First-principles data

According to HSE06 ΔSCF on r2SCAN+rVV10 geometries, a surface Si atom (bonded to 3 N, and to N of the adsorbate; 0.2 Å below the adsorbate-free surface's top heavy atom; one of 2 alike) beside reacted SiMe2(NMe2)2 (split into C6H17N2Si (on N and Si) and H (on N)) on bare β-Si3N4(0001) (coverage 0.67 per nm²) (remark: its lab check passed, but had no case like this; the surface is metastable, as it has a lower form; other products may be lower) has a Si 2p3/2 binding energy (referenced to the vacuum level of the adsorbate-free surface, calibrated to one measured line) of 107.56 eV and a Si 2p3/2 BE shift from the substrate signal of 0.75 eV.